## orthorhombic La3Ag3Ga2 (space group Cmcm)
r²SCAN results
ρλ product along the least favorable axis: 26.2 ×10⁻¹⁶ Ω m²